Within r2SCAN+rVV10, wurtzite GaN with Ca on 25% of the cation sites and Ge on 25% of the cation sites (stress-free, one quasi-random Ga24Ca12Ge12N48 cell, uniform polarization reversal through the layered hexagonal structure) is found to have a volume per cation site at the transition state of 24.53 Å^3, a ratio of lattice constants c/a at the transition state of 1.336 and a calculated band-gap energy (at the transition state) of 0.80 eV.

Within r2SCAN-D4//ωB97X-D3(BJ), the exchange reaction Si(CH₃)₃(N(CH₃)₂) (g) + SiCl(CH₃)₃ (g) → SiCl(CH₃)₂(N(CH₃)₂) (g) + Si(CH₃)₄ (g) (remark: not checked against measurements) is found to have a H(TS) − ΣH(isolated starting reactants) at 298 K for step 2 of 2 on the singlet path of 197.3 kJ mol⁻¹.

Within r2SCAN on rescaled PBEsol geometries, Ni (space group Fm3̄m) (remark: not checked against measurements) is found to have an area-normalised bulk conductance in the ballistic limit ([12̄1] direction, 300 K) of 1.68 ×10¹⁵ S/m².

the Cr monomer at an A step (square microfacet) on Ru(0001) was studied in transition-state theory on RPBE with PBEsol's prefactor (remark: the same calculation in r2SCAN+rVV10 missed its lab check on barriers; functionals disagree on its spin), where its step-down hop rate per path at 25 °C equals 710000 s⁻¹, its step-down hop rate per path at 100 °C equals 1.9e+07 s⁻¹, its step-down hop rate per path at 250 °C equals 8.4e+08 s⁻¹ and its step-down hop rate per path at 400 °C equals 6.8e+09 s⁻¹.

A Ga atom (bonded to 4 O; 3.20 Å from the defect) at an O vacancy holding one H (charge +1; as H on metal; the missing O was bonded to 3 Ga; nearest metals Ga at 1.9 Å, Ga at 2.2 Å, Ga at 2.2 Å, Ga at 3.2 Å and Ga at 3.4 Å) in amorphous form of Ga₂O₃ was studied in LAK on r2SCAN geometries (remark: such values missed their lab check; a learned potential made the glass), where its gallium-71 quadrupolar coupling C_Q equals -16.8 MHz.

The reaction Mn* + 2 Cl* + 2 PEt3(g) → Mn vacancy + MnCl2(PEt3)2(g) at a top Mn atom (originally bonded to 5 Cl) on MnCl₂ surface with (101̄4) orientation (simulation cell with a 1.58 nm² cross-section parallel to the surface) was studied in r2SCAN+rVV10 (remark: not checked against measurements), where its overall reaction energy per atom removed equals 0.32 eV.

the reaction H2* → 2 H* on Al-terminated Ni2Al3(10-11) was studied in r2SCAN+rVV10//rev-vdW-DF2 (remark: not checked against measurements), where its reaction energy with each species adsorbed separately equals -0.92 eV.

Zr lattice diffusion in face-centred cubic Cu was studied in GGA-PBEsol (remark: the same calculation in r2SCAN missed its lab check), where its Q (formation + migration) equals 1.67 eV.

the intermediate in the aqueous cleavage of the Si-N bond of Si(NH2)3-NH2 (a cluster model of silicon nitride) by HF2⁻ (4 further explicit waters, etchant at 1 mol/L, associative path; at this point: adduct) was studied in ωB97M-V/SMD//B3LYP-D4, where its Wiberg bond order (WBO) of the silicon–nitrogen bond to the leaving group equals 0.41, its IAO atomic charge at the Si centre equals 1.77 e, its IAO atomic charge on the departing N atom equals -0.78 e and its Si–F Wiberg index for the newly created bond equals 0.48.

Within GGA-PBEsol, the band of the bend of GeH bonded to B and two Ge (mixed with the rock of BH2 bonded to two Ge; the higher in wavenumber of 2 such; one mode per cell) at the reacting site after the step BH3(g) → BH2* + H* (at the two atoms of one dimer (bare Ge and bare Ge)) on bare Ge(001) slab with the (2×1) reconstruction (cell covering 2.6 square nanometres) (remark: not checked against measurements; other bonds also changed, which the equation doesn't show; the product may have lower forms; rough, from few k-points) is found to have a per-cell infrared absorption intensity summed over x and y in the surface plane of 160 km/mol.

Within r2SCAN+rVV10, the band of the bend of OH bonded to Hf and Si (mixed with the Si-O stretch of OH bonded to Si; one mode per cell) at the reacting site before the step O-H* + O-Hf(OMe)3* → (O)2Hf(OMe)2* + MeOH (earlier: Hf(OMe)4 monomer binds at O-H and loses OMe as MeOH) on amorphous SiO₂ with a surface OH density of 4.1 nm⁻² (cell covering 1.5 square nanometres) (remark: not checked against measurements; one small patch, and a learned potential made the glass) is found to have an infrared band strength per cell for out-of-plane polarisation of 31 km/mol.

The fluorine–scandium complex (F_O–Sc_Mg) in MgO (charge 0, spin 1, about Cs symmetry, nucleus: O with 5 Mg at 2.05 to 2.11 Å and 1 Sc at 2.26 Å, 2.26 Å from the atom with the most spin) was studied in DD-PBE0 on HSE06 geometries (remark: the ground state is unsure), where its ¹⁷O isotropic hyperfine coupling constant equals -6.20 MHz, its uniaxial hyperfine constant b of the oxygen-17 nucleus (A∥ = a + 2b) equals -0.96 MHz, its ¹⁷O quadrupole coupling constant equals -0.41 MHz and its N↑ − N↓ in the atom's Voronoi cell equals 0.032 electrons.

The silicon–zirconium complex (Si_Y–Zr_Y) in cubic Y₂O₃ (space group Ia3̄) (charge 0, on the Y site with 6 O at 2.25 to 2.33 Å, atom: Si with 3 O at 1.70 to 1.71 Å and 3 Y at 2.91 to 3.02 Å, part of the defect) was studied in r²SCAN, where its ground-state q_Bader(Si) equals 1.84 e.

Within ωB97M-V/SMD//B3LYP-D4 with no outer waters, the [WO₃(C₉H₆NO)(OH)]²⁻ dianion in the aqueous phase (distorted octahedral, singlet, ligand bound by 1 phenolic O and 1 ring N; ligand, in any protonation state: 8-hydroxyquinolinate) is found to have an intrinsic atomic orbital (IAO) charge of the W atom of 1.97 e, an intrinsic atomic orbital charge on the 8-hydroxyquinolinate ligand of -0.56 e, an IAO partial charge of the OH ligand of -0.63 e, a mean q_IAO per oxo ligand of -0.92 e and a maximum hydrogen IAO charge of 0.368 e.

Within r²SCAN, an extra Pt atom in amorphous Ti35Al15N50 (relaxed from the largest voids, mean over sites) (remark: a learned potential made the glass) is found to have a net Bader charge on Pt in the relaxed resting position of -1.71 e, a volume enclosed by the zero-flux surfaces around Pt at its equilibrium site of 28.3 Å^3, an atomic magnetic moment of Pt at a local energy minimum of 0 Bohr magnetons and a nearest-neighbour distance from Pt at its equilibrium position of 2.36 angstrom.

Within PBEsol on r2SCAN geometries, the recoil ejection of HfCl from the surface of rearranged form of bare monoclinic HfO2(001), then modified (added HCl: 0.9 per nm²) (kick along the outward normal to the group HfCl as a whole with ligands that it shared with its neighbours, which has 5 Hf-O and 1 Cl-Hf bonds to the surface and whose Hf lies 1.97 Å below the highest atom, 1.06 nm² cell at 0 K) (remark: not checked against measurements) is found to have an unrelaxed removal energy of neutral HfCl (all atoms fixed) of 21.03 eV.